Calculated properties

rhombohedral Mn2CrVTe6 (R3)
functional: r2SCAN+rVV10
mean atomic volume: 25.5 Å³/atom